Calculated properties

The reaction SiCl2(g) + H* → SiHCl2* (insertion in a surface bond) at a surface Si atom on H-covered Si(001)-2×1, strained by +3.0% in its plane (2.51 nm² cell) was studied in transition-state theory on ωB97M-V//r²SCAN+rVV10 (remark: not checked against measurements), where its log10 of the surface reaction rate constant in s⁻¹, starting from the adsorbed state, at 800 °C equals 8.2 and its log10 of the surface reaction rate constant in s⁻¹, starting from the adsorbed state, at 1000 °C equals 8.8.